Computed values

Formula  System  Method  Remark  Copper 2p3/2 electron binding energy below the Fermi level after calibration against a single experimental peak [eV]  Cu 2p3/2 relative binding energy (substrate line set to zero) [eV]  Cu 2p3/2 CLS in the initial-state approximation, relative to the substrate peak [eV]  Final-state relaxation term in BE(Cu 2p3/2) − BE(substrate Cu 2p3/2) [eV]
bare (111)-oriented copper surface  surface Cu atom (bonded to 9 Cu, and to Si of the adsorbate; level with the adsorbate-free surface's top heavy atom; Cu-Cu 2.49 to 2.59 Å, Cu-adsorbate Si 2.36 Å; one of 2 alike) beside reacted Si2H6 (split into 2 × SiH3 (on Cu)), coverage 1.14 × 10¹⁴ cm⁻²  r2SCAN ΔSCF on r2SCAN+rVV10 geometries  its lab check passed, but had no case like this; other products may be lower  932.98  0.17  0.24  -0.07